Simulation summary

r²SCAN+rVV10//rev-vdW-DF2 gives OH(ads) on Rh(100) (1.16 nm² cell) (remark: lies above a mixture of thinner and denser layers in rev-vdW-DF2) a mean energy of formation per adsorbate from H$_2$O(g) and H$_2$(g) at 5.2 per nm² of -0.65 eV and a mean energy of formation per adsorbate from H$_2$O(g) and H$_2$(g) at 8.6 per nm² of -0.53 eV.

RPBE//rev-vdW-DF2 predicts that an adlayer of CH$_3$O on the Al-terminated (110) surface of D0₂₃-type ZrAl$_3$ (1.47 nm² cell) (remark: not checked against measurements) has an adlayer energy of formation normalized per adsorbate, 0.7 adsorbates per nm², reference gases CH$_4$, H$_2$O and H$_2$ of -0.01 eV, an adlayer energy of formation normalized per adsorbate, 2.7 adsorbates per nm², reference gases CH$_4$, H$_2$O and H$_2$ of 0.09 eV, an adlayer energy of formation normalized per adsorbate, 4.1 adsorbates per nm², reference gases CH$_4$, H$_2$O and H$_2$ of 0.24 eV and an adlayer energy of formation normalized per adsorbate, 5.4 adsorbates per nm², reference gases CH$_4$, H$_2$O and H$_2$ of 0.34 eV.

RPBE//rev-vdW-DF2 predicts that an adlayer of atomic Cl on Al/Cu-terminated θ-CuAl$_2$(101) (1.41 nm² cell) (remark: not checked against measurements; the surface itself rearranges; at best metastable in rev-vdW-DF2; may be far too high, as forms that rebuild the surface were set aside) has a mean reaction energy per adsorbate for forming the adlayer from Cl$_2$(g), at 11.4 nm⁻² of -1.45 eV.

RPBE//rev-vdW-DF2 predicts that an adlayer of EtCp on Al-terminated NiAl(100) (1.0 nm² cell) (remark: not checked against measurements) has a mean energy of formation per adsorbate from CH$_4$(g) and H$_2$(g) at 1.0 per nm² of 6.82 eV, a mean energy of formation per adsorbate from CH$_4$(g) and H$_2$(g) at 2.0 per nm² of 7.10 eV, a mean energy of formation per adsorbate from CH$_4$(g) and H$_2$(g) at 3.0 per nm² of 7.47 eV and a mean energy of formation per adsorbate from CH$_4$(g) and H$_2$(g) at 4.0 per nm² of 8.08 eV.

optB88-vdW//rev-vdW-DF2 predicts that CH$_3$C(ads) on Ir(100) (1.19 nm² cell) (remark: the surface itself rearranges; a forced packing, past saturation) has a mean energy of formation per adsorbate from CH$_4$(g) and H$_2$(g) at 13.4 per nm² of 2.61 eV.

rev-vdW-DF2 gives an adlayer of MoCp on Si-terminated Mo5Si3(110) (1.01 nm² cell) (remark: not checked against measurements) an E$_f$ per adsorbate at 1.0 nm⁻² (average, referenced to Mo(s), CH$_4$(g) and H$_2$(g)) of 4.21 eV, an E$_f$ per adsorbate at 2.0 nm⁻² (average, referenced to Mo(s), CH$_4$(g) and H$_2$(g)) of 4.30 eV, an E$_f$ per adsorbate at 3.0 nm⁻² (average, referenced to Mo(s), CH$_4$(g) and H$_2$(g)) of 4.44 eV and an E$_f$ per adsorbate at 4.0 nm⁻² (average, referenced to Mo(s), CH$_4$(g) and H$_2$(g)) of 4.86 eV.

r²SCAN+rVV10//rev-vdW-DF2 predicts that N(CH$_3$)$_2$ adlayer on Al-terminated Ni$_2$Al$_3$(10$\bar{1}$1) (1.21 nm² cell) (remark: not checked against measurements) has an adlayer energy of formation normalized per adsorbate, 0.8 adsorbates per nm², reference gases CH$_4$, NH$_3$ and H$_2$ of 0.50 eV, an adlayer energy of formation normalized per adsorbate, 1.7 adsorbates per nm², reference gases CH$_4$, NH$_3$ and H$_2$ of 0.42 eV, an adlayer energy of formation normalized per adsorbate, 2.5 adsorbates per nm², reference gases CH$_4$, NH$_3$ and H$_2$ of 0.64 eV, an adlayer energy of formation normalized per adsorbate, 3.3 adsorbates per nm², reference gases CH$_4$, NH$_3$ and H$_2$ of 0.77 eV, an adlayer energy of formation normalized per adsorbate, 4.1 adsorbates per nm², reference gases CH$_4$, NH$_3$ and H$_2$ of 0.91 eV and an adlayer energy of formation normalized per adsorbate, 5.0 adsorbates per nm², reference gases CH$_4$, NH$_3$ and H$_2$ of 1.10 eV.